First-principles data

r²SCAN predicts that Co2CuIn (space group P4/mmm) (remark: doubtful) has a mean Fermi velocity ⟨vF⟩ of 3.853 10⁵ m/s.
r²SCAN predicts that MgZn₃Hg₂S₆ (space group P1, No. 1) has an enthalpy of formation of -0.8 eV atom⁻¹.
RPA@r2SCAN predicts that NbWMn₂ (space group Fm3̄m, No. 225) has an enthalpy of formation of 0.0 eV atom⁻¹.
r²SCAN gives Li₂MgNi₃H₉ (space group P3̄m1, No. 164) a cell volume per atom of 7 Å³ per atom.
r²SCAN predicts that Cs3RhH6 (space group Fm-3m) has an enthalpy of formation of -0.4 eV atom⁻¹.
MACE-MPA-0 (machine-learned potential) gives VAu6Li (space group P4/mmm) a bulk elastic modulus of 106 GPa.
PET-OMat-S (machine-learned potential) predicts that Sr₂La₂CoW₂O₁₂ (space group R3̄m, No. 166) (remark: without LO-TO splitting) has a top zone-centre optical mode of 824 1/cm.
evGW0@PBEsol gives Al₄CO₄ (space group Cmc2₁, No. 36) (biaxially strained by -1% in the (001) plane) a calculated band gap of 6.0 eV.
LDA predicts that BaTiAs₂O₈ (space group C2/m, No. 12) has an onset energy of strong light absorption (abs. coeff. 10/μm) of 3.494 eV, a R(589 nm) of 13.76 %, a n at 589 nm of 2.179, an extinction coefficient at 589 nm of 0.000, a n at 193 nm of 2.038 and an extinction coefficient at 193 nm of 0.852.
DD-RSH-CAM gives C₇H₈N₄S (space group P2₁, No. 4) a calculated smallest valence-to-conduction band gap at the same k-point of 5.416 eV.
PBEsol predicts that KZnN₃O₆ (space group R3, No. 146) has an elastic stiffness c33 of 61.97 GPa, an elastic stiffness c44 of 19.68 GPa, a Poisson's ratio (Hill) of 0.281, an isotropic aggregate VP of 4.408 km/s, a transverse sound velocity vt of the polycrystalline aggregate of 2.433 km/s and a Debye temperature from elastic constants of 352.0 K.
PET-OMat-S (machine-learned potential) gives Mg2Pb3S3Se2 (space group R-3m) (remark: without LO-TO splitting) a top zone-centre optical mode of 294 1/cm.
PBEsol predicts that In₃AsS₃ (space group P2₁/m, No. 11) has an enthalpy of formation of -0.4 eV atom⁻¹.
PBEsol gives Sc₃Cu₂Hg (space group P4/mmm, No. 123) a density of states within about 0.2 eV of the Fermi energy of 0.736 states/eV per atom, a G_VRH of 43.14 GPa, a polycrystalline Young's modulus (Hill) of 112.4 GPa, an elastic stiffness c11 of 133.1 GPa, an elastic stiffness c12 of 73.33 GPa and an elastic stiffness c13 of 76.41 GPa.
PBEsol predicts that Hf₃ScP₂ (space group P4̄m2, No. 115) has an enthalpy of formation of -1.0 eV atom⁻¹.
r²SCAN gives Au₂Ag₂Ga (space group P4/mbm, No. 127) (-2% axial strain in the [110] direction) a calculated band gap of 0.0 eV.
LDA (VWN) gives Co₆PdNi (space group Pmm2, No. 25) a calculated band gap of 0.0 eV.
SevenNet-0 (machine-learned potential) gives LaBiAl2O6 (space group P4/mmm) a lowest q = 0 optical phonon frequency ν_opt (minus sign if imaginary) of -137.8 1/cm.
HISS predicts that CuPtNiGa (space group P4/nmm, No. 129) (lattice fixed to that of PtAuNiGa) has a calculated band gap of 0.0 eV.
BEEF-vdW predicts that CuCoSnS₄ (space group Imma, No. 74) has an enthalpy of formation of -0.4 eV atom⁻¹.
SevenNet-l3i5 (machine-learned potential) predicts that Y4NiGa3 (space group Imm2) has a bulk elastic modulus of 68 GPa.
PET-OMat-S (machine-learned potential) gives Ag₂FeCuP₂O₈ (space group P4̄, No. 81) (remark: doubtful: it relaxed to a cell whose proportions differ from the given one's by over 8%; without LO-TO splitting) a top zone-centre optical mode of 965 1/cm.
GFN1-xTB (tight binding) predicts that SnGe₁₁ (space group C222, No. 21) has a density of states within about 0.4 eV of the Fermi energy of 0.064 states/eV per atom.
r²SCAN gives Pb₃SnSe₂Te₂ (space group P4/mmm, No. 123) (+0.75% axial strain in the [110] direction) a cell volume per atom of 32 Å³ per atom.
LAK gives Nb₃Ir₂ (space group P4/mmm, No. 123) a density of states within about 0.2 eV of the Fermi energy of 0.888 states/eV per atom.
PBEsol predicts that Pb₄HgS₅ (space group R3̄m, No. 166) has a harmonic average of the effective mass of holes over crystal directions of 0.341 m0.
SG4 predicts that Pb₅SnSe₆ (space group P3̄m1, No. 164) (+2% axial strain in the [0001] direction) has a cell volume per atom of 28 Å³ per atom.
PBEsol predicts that Rb2K2CdP2 (space group R-3m) has a cell parameter a of 5.808 Å, a cell length c of 26.69 Å, a density of 2.705 g/cm³ and an average nearest-neighbor distance of 2.916 Å.
PBEsol predicts that NaRhF₆ (space group R3̄, No. 148) (biaxially strained by +0.5% in the (0001) plane) has a density of states within about 0.2 eV of the Fermi energy of 0.901 states/eV per atom, a spin polarization near the Fermi level of -100 %, a maximum local spin moment of 1.190 μ_B and a direction-averaged in-plane stress σip (positive for tension) of 0.043 GPa.
PET-MAD-S 1.6 (machine-learned potential) predicts that P₁₃C₂ (space group R3̄m, No. 166) has a lowest q = 0 optical phonon frequency ν_opt (minus sign if imaginary) of -187.4 1/cm.
PBEsol predicts that Sn₂Pb₂SSe₃ (space group P3m1, No. 156) (at a pressure of 4.5 GPa) (remark: doubtful: the gap is so narrow that the bands may be inverted) has a harmonic average of the effective mass of holes over crystal directions of 0.115 m0.
SevenNet-0 (machine-learned potential) gives YSc₆InN₈ (space group C2/m, No. 12) (biaxially strained by +3% in the (001) plane) a cell volume per atom of 13 Å³ per atom.